Simulation summary

Q: What does r2SCAN+rVV10 give for KHC2O4 (P2_1/c)?
A: The bulk over shear modulus is 2.29, the longitudinal sound speed is 4.39 km/s, the transverse sound speed is 2.31 km/s, the mean sound speed is 2.58 km/s, the Debye temperature is 335 K and the minimum lattice thermal conductivity is 0.95 W/(m K).

Task: estimate the r2SCAN+U result for Rb2Ni(SO4)2·6H2O Tutton salt.
Answer: bulk over shear modulus 2.68, longitudinal sound speed 4.03 km/s, transverse sound speed 2.01 km/s, mean sound speed 2.26 km/s, Debye temperature 304 K and minimum lattice thermal conductivity 0.92 W/(m K)

Task: estimate the r2SCAN meta-GGA result for CuAu-ordered CuAlS2.
Answer: bulk over shear modulus 2.38, longitudinal sound speed 6.32 km/s, transverse sound speed 3.28 km/s, mean sound speed 3.67 km/s, Debye temperature 414 K and minimum lattice thermal conductivity 1.0 W/(m K)

Task: estimate the r2SCAN meta-GGA result for Pt9Ga3B4 (P-62c) (remark: metallic, and in good metals electrons carry most of the heat).
Answer: bulk over shear modulus 3.47, longitudinal sound speed 4.32 km/s, transverse sound speed 1.97 km/s, mean sound speed 2.22 km/s, Debye temperature 278 K and minimum lattice thermal conductivity 0.81 W/(m K)

Task: estimate the r2SCAN meta-GGA result for Mg2CoSn (P6_3/mmc) (remark: metallic, and in good metals electrons carry most of the heat).
Answer: bulk over shear modulus 1.58, longitudinal sound speed 5.06 km/s, transverse sound speed 2.96 km/s, mean sound speed 3.29 km/s, Debye temperature 372 K and minimum lattice thermal conductivity 0.88 W/(m K)

Task: estimate the r2SCAN meta-GGA result for AuGeS (Pmn2_1) (remark: metallic, and in good metals electrons carry most of the heat).
Answer: bulk over shear modulus 4.08, longitudinal sound speed 3.75 km/s, transverse sound speed 1.61 km/s, mean sound speed 1.82 km/s, Debye temperature 199 K and minimum lattice thermal conductivity 0.52 W/(m K)

Task: estimate the r2SCAN+rVV10 result for CsTmSiS4 (P2_12_12_1).
Answer: bulk over shear modulus 1.92, longitudinal sound speed 3.48 km/s, transverse sound speed 1.93 km/s, mean sound speed 2.15 km/s, Debye temperature 216 K and minimum lattice thermal conductivity 0.47 W/(m K)

Q: What does r2SCAN meta-GGA give for Ti4Ga5Al (P4/m) (remark: metallic, and in good metals electrons carry most of the heat)?
A: The bulk over shear modulus is 1.47, the longitudinal sound speed is 6.12 km/s, the transverse sound speed is 3.66 km/s, the mean sound speed is 4.05 km/s, the Debye temperature is 484 K and the minimum lattice thermal conductivity is 1.2 W/(m K).

Q: What does r2SCAN meta-GGA give for BaPd3O4 (Pm-3n)?
A: The bulk over shear modulus is 2.22, the longitudinal sound speed is 5.60 km/s, the transverse sound speed is 2.97 km/s, the mean sound speed is 3.32 km/s, the Debye temperature is 417 K and the minimum lattice thermal conductivity is 1.1 W/(m K).

Task: estimate the r2SCAN meta-GGA result for Er2SiO4Se (Pbcm).
Answer: bulk over shear modulus 1.75, longitudinal sound speed 5.34 km/s, transverse sound speed 3.04 km/s, mean sound speed 3.38 km/s, Debye temperature 421 K and minimum lattice thermal conductivity 1.1 W/(m K)

Task: estimate the r2SCAN+rVV10 result for ThAsTe (P4/nmm) (remark: metallic, and in good metals electrons carry most of the heat).
Answer: bulk over shear modulus 2.10, longitudinal sound speed 3.89 km/s, transverse sound speed 2.10 km/s, mean sound speed 2.35 km/s, Debye temperature 232 K and minimum lattice thermal conductivity 0.50 W/(m K)

Q: What does r2SCAN+rVV10 give for C9H8CuN4O3 (P-1)?
A: The bulk over shear modulus is 2.07, the longitudinal sound speed is 3.81 km/s, the transverse sound speed is 2.06 km/s, the mean sound speed is 2.30 km/s, the Debye temperature is 314 K and the minimum lattice thermal conductivity is 0.92 W/(m K).